PBE gives YScO3 (Pm-3m, no. 221) a computed electronic band gap of 2.36 eV. Measurements on YScO3 (phase not stated) find a band gap of 5.8 eV (film, co-sputtered on Ge).
MACE-MPA-0 (machine-learned potential) predicts that Mg4TeSSe2 (Pm, no. 6) has a bulk modulus K of 44 GPa.
HSE06@PBE predicts that KLiNb2O6 (R3m, no. 160) (biaxial ε_∥ = +0.8%, (0001) plane) has a computed electronic band gap of 3.90 eV.
PET-MAD-S 1.6 (machine-learned potential) predicts that GaAlInP3 (P3m1, no. 156) has a wavenumber of the lowest-lying optical phonon at the Brillouin zone centre (negative if imaginary) of 61.27 cm-1.
PBEsol gives Cu2ZrP2 (P-3m1) (+1.2% uniaxial strain along [0001]) (remark: doubtful) a mean transverse normal strain of -0.311 %.
PET-MAD-S 1.6 (machine-learned potential) predicts that CdHgTe2 (P-6m2, no. 187) (Amm2 symmetry before relaxation) has a cell volume per atom of 34.5 Å^3/atom.
PBE predicts that Y2HfTiO7 (Cm) has a cell volume per atom of 12.9 Å^3/atom.
vdW-DF-cx gives a nanosheet of InSe an E_vac − E_VBM of 6.12 eV.
r²SCAN gives MgCo3Al8O16 (P-4m2, no. 115) a highest spin magnetic moment among all atomic sites of 2.650 μB.
r2SCAN+SOC predicts that TaW2SiGe5 (Cm, no. 8) (remark: doubtful: it includes the strain energy of another functional's geometry) has a ΔE_f of 0.00 eV atom⁻¹.
SCAN gives CdZn2Te3 (C222, no. 21) a computed electronic band gap of 0.61 eV.
LDA gives LuGa2AlO6 (Cm) (remark: doubtful) a reciprocal of the direction-averaged inverse hole effective mass of 1.010 mₑ.
rev-vdW-DF2 gives ScBN2 (P-62m) a computed electronic band gap of 0.00 eV.
PBEsol predicts that MgPtZn (Imma, no. 74) has a ρ_calc of 9.892 g/cm^3, a mean NN distance of 2.649 Å, a length of lattice vector a of 4.959 Å, a b-axis length of 5.483 Å, a unit cell dimension c of 7.032 Å and a mean Pt-site bond distance (CN = 12) of 2.788 Å.
PBE predicts that a sheet of HfPt2SSe5 (-1% uniaxial strain along a shortest lattice vector) has a computed lowest direct band-gap energy E_dir of 1.018 eV.
PBEsol gives InAlNSb (P-4m2, no. 115) a cell volume per atom of 20.3 Å^3/atom.